Calculated properties

1. monoclinic CFe₂Hf₂Si₂ [#12]: r²SCAN second-order elastic constant C46 -1.6 GPa
2. triclinic IrMoSe₄ [#1]: r²SCAN+rVV10 second-order elastic constant C44 21.6 GPa, second-order elastic constant C55 56.7 GPa, second-order elastic constant C66 9.7 GPa, second-order elastic constant C14 8.6 GPa, second-order elastic constant C15 -0.3 GPa, second-order elastic constant C16 0.4 GPa
3. orthorhombic AlCr₂Mn [#71]: r²SCAN (remark: elastically unstable) second-order elastic constant C44 -18.4 GPa
4. tetragonal MnO₄Sb [#109]: r²SCAN+U second-order elastic constant C11 429 GPa, second-order elastic constant C12 8.6 GPa, second-order elastic constant C13 146 GPa, second-order elastic constant C33 380 GPa, second-order elastic constant C44 58.7 GPa, second-order elastic constant C66 48.1 GPa
5. monoclinic Bi₄In [#12]: r²SCAN+rVV10 second-order elastic constant C44 2.6 GPa, second-order elastic constant C15 -1.0 GPa, second-order elastic constant C25 0.4 GPa
6. tetragonal AlAu₃Ga₄La₂ [#115]: r²SCAN second-order elastic constant C44 26.8 GPa
7. triclinic CuNiSe₂ [#2]: r²SCAN second-order elastic constant C23 25.3 GPa
8. orthorhombic CaGe₂Ir [#63]: r²SCAN second-order elastic constant C66 11.6 GPa
9. tetragonal Co₂InNNi [#123]: r²SCAN second-order elastic constant C44 24.1 GPa
10. trigonal Al₂MnNi₃ [#164]: r²SCAN second-order elastic constant C44 50.9 GPa, second-order elastic constant C14 -59.6 GPa
11. La2Pt3InGe4 [P-4m2]: r²SCAN second-order elastic constant C44 23.6 GPa
12. triclinic BiCdSb [#1]: r²SCAN+rVV10 second-order elastic constant C55 13.2 GPa, second-order elastic constant C14 1.5 GPa, second-order elastic constant C15 11.7 GPa
13. triclinic Li₂NbO₃ [#2]: r²SCAN second-order elastic constant C24 22.7 GPa, second-order elastic constant C25 -8.0 GPa, second-order elastic constant C26 32.4 GPa, second-order elastic constant C34 44.6 GPa, second-order elastic constant C35 -11.6 GPa, second-order elastic constant C36 19.9 GPa
14. rhombohedral Co₃In₄ [#166]: r²SCAN second-order elastic constant C12 56.7 GPa
15. tetragonal GeMn₄SiV₂ [#123]: r²SCAN second-order elastic constant C12 -1.6 GPa, second-order elastic constant C66 15.9 GPa
16. monoclinic Fe₅Si [#12]: r²SCAN second-order elastic constant C44 65.7 GPa, second-order elastic constant C25 -3.3 GPa
17. hexagonal CaY₃ [#187]: r²SCAN second-order elastic constant C33 75.3 GPa
18. rhombohedral Cr₂HfS₆Sc [#146]: r²SCAN second-order elastic constant C44 9.4 GPa, second-order elastic constant C14 7.1 GPa
19. cubic Co₇Ni₉ [#221]: r²SCAN second-order elastic constant C11 219 GPa, second-order elastic constant C12 184 GPa, second-order elastic constant C44 139 GPa
20. monoclinic Hf₇P₄ [#12]: r²SCAN second-order elastic constant C15 -2.6 GPa, second-order elastic constant C35 -2.7 GPa
21. monoclinic AsIrLa₄Te₂ [#10]: r²SCAN+rVV10 second-order elastic constant C44 21.0 GPa, second-order elastic constant C66 10.9 GPa
22. tetragonal Ga₁₀La₂Rh [#139]: r²SCAN second-order elastic constant C44 20.1 GPa
23. monoclinic As₃SnTe₆ [#11]: r²SCAN+rVV10 second-order elastic constant C15 -0.5 GPa, second-order elastic constant C25 0.0 GPa
24. hexagonal Bi₂Sc₆Si [#189]: r²SCAN second-order elastic constant C33 113 GPa